Computed values

According to r2SCAN+rVV10, tetragonal In2MnSnS4 in I-42m, tetragonal has a largest spin moment on one atom of 4.348 μB.
According to rVV10, tetragonal VSbO5 in P4/nmm, tetragonal (remark: doubtful: it relaxed to a cell whose proportions differ from the given one's by over 8%) has a mean electron effective mass of 1.29 m_e.